We ran DFT (r2SCAN) on Cu3TaTe4 (Fmm2) and found that its total magnetic moment per atom is 0.00 μ_B/atom.

When monoclinic Si$_{11}$As$_4$ (C2/m) is calculated with DFT (r2SCAN), the total magnetic moment per atom is 0.00 μ_B/atom.

We ran r2SCAN+rVV10 on hexagonal Be$_3$Pd$_2$Zr (P6/mmm) and found that its total magnetic moment per atom is 0.00 μ_B/atom.

When rhombohedral Sn$_{19}$Zn$_3$CdSr$_3$Ba (R3m) is calculated with r2SCAN+rVV10, the total magnetic moment per atom is 0.00 μ_B/atom.

When double perovskite MnNiTl$_2$O$_6$ is calculated with r2SCANh, the total magnetic moment per atom is 0.50 μ_B/atom.

We ran r2SCAN+rVV10 on monoclinic Be$_2$ClF$_7$ (Cc) and found that its total magnetic moment per atom is 0.00 μ_B/atom.

When tetragonal ordered In$_{0.8}$Ga$_{0.2}$Pb (P4/mmm) is calculated with DFT (PBEsol), the total magnetic moment per atom is 0.00 μ_B/atom.

When tetragonal ThOTe (P4/nmm) is calculated with r2SCAN+rVV10, the total magnetic moment per atom is 0.00 μ_B/atom.

When hexagonal NaI (P6$_3$/mmc) is calculated with DFT (r2SCAN), the total magnetic moment per atom is 0.00 μ_B/atom.

We ran DFT (r2SCAN) on orthorhombic AgBaP$_3$ (P2$_1$2$_1$2$_1$) and found that its total magnetic moment per atom is 0.00 μ_B/atom.

We ran DFT (r2SCAN) on tetragonal PdNi$_2$Sb (I4/mmm) and found that its total magnetic moment per atom is 0.00 μ_B/atom.

We ran DFT (r2SCAN) on BaPbTi2O6 (R3m) and found that its total magnetic moment per atom is 0.00 μ_B/atom.

When LaInBiAs (P21/m) is calculated with r2SCAN+rVV10, the total magnetic moment per atom is 0.00 μ_B/atom.

When monoclinic CaNaKSiS$_4$ (Cc) is calculated with hybrid DFT (HSE06), the total magnetic moment per atom is 0.00 μ_B/atom.

When monoclinic Sn$_2$Ga$_4$Be$_2$SiO$_{14}$ (P2$_1$) is calculated with hybrid DFT (HSE06), the total magnetic moment per atom is 0.00 μ_B/atom.

We ran r2SCAN+rVV10 on rhombohedral NdTlS$_2$ (R-3m) (remark: 4f moments left out) and found that its total magnetic moment per atom is 0.00 μ_B/atom.

When BaB2C8 (P21/c) is calculated with hybrid DFT (HSE06), the total magnetic moment per atom is 0.00 μ_B/atom.

When orthorhombic PdLi$_2$H$_3$ (Immm) is calculated with DFT (r2SCAN), the total magnetic moment per atom is 0.00 μ_B/atom.

When monoclinic SnONH (P2$_1$/m) is calculated with HSE06+D3, the total magnetic moment per atom is 0.00 μ_B/atom.

We ran r2SCAN+rVV10 on orthorhombic In$_4$Rh$_3$Ru (Cmmm) and found that its total magnetic moment per atom is 0.00 μ_B/atom.

We ran r2SCAN+rVV10 on trigonal Cd$_2$LaKTe$_4$ (P-3m1) and found that its total magnetic moment per atom is 0.00 μ_B/atom.

When hexagonal AlTe (P6$_3$/mmc) is calculated with HSE06+D3, the total magnetic moment per atom is 0.00 μ_B/atom.

We ran r2SCAN+rVV10 on rhombohedral MgSbB$_2$F$_{11}$ (R3) and found that its total magnetic moment per atom is 0.00 μ_B/atom.

We ran DFT (r2SCAN) on cubic Pd$_6$CeO$_8$ (Fm-3m) and found that its total magnetic moment per atom is 0.00 μ_B/atom.

We ran DFT (r2SCAN) on monoclinic Pb$_2$Tl$_2$O$_3$ (C2/c) and found that its total magnetic moment per atom is 0.00 μ_B/atom.

When rhombohedral Mg$_2$La$_3$N$_4$ (R-3m) is calculated with DFT (r2SCAN), the total magnetic moment per atom is 0.00 μ_B/atom.

We ran DFT (r2SCAN) on monoclinic Al$_2$Zr$_5$SiN (Cc) and found that its total magnetic moment per atom is 0.00 μ_B/atom.

When Rb3ScTe3 (C2/m) is calculated with DFT (r2SCAN), the total magnetic moment per atom is 0.00 μ_B/atom.

We ran hybrid DFT (HSE06) on monoclinic LiSc(OCN)$_2$(OH)$_2$ (Cm) and found that its total magnetic moment per atom is 0.00 μ_B/atom.

We ran DFT (r2SCAN) on GaGe2Si2As (P3m1) and found that its total magnetic moment per atom is 0.00 μ_B/atom.

When Hf4Ti2RhIr5Bi2Sb4 (P-4m2) is calculated with DFT (r2SCAN), the total magnetic moment per atom is 0.00 μ_B/atom.

We ran r2SCAN+rVV10 on ZnIn2SnP4 (I-4) and found that its total magnetic moment per atom is 0.00 μ_B/atom.